Computed values

At the LDA (VWN) level, Zr2N2O (I4/mmm) (+0.8% biaxial strain in the (001) plane) shows a theoretical E_gap of 1.43 eV.
According to PBE0, monoclinic Bi2S2Te (C2/m) (-0.75% [100] uniaxial strain) has a theoretical E_gap of 2.26 eV.